NbTi₂Si₂C₅ (space group P3m1) | DFT-r2SCAN | formation energy from the elements -0.15 eV per atom